DFT results

CdI2-type vanadium ditelluride by vdW-DF-C09 (remark: doubtful: it includes the strain energy of another functional's geometry) → ΔH_f -0.28 eV per atom
MgCuAl2 (Cmcm), Au substituting for Cu, 1 in 8 by DFT (PBE) → electronic density of states near the Fermi level (within about 0.4 eV) 0.268 states/eV per atom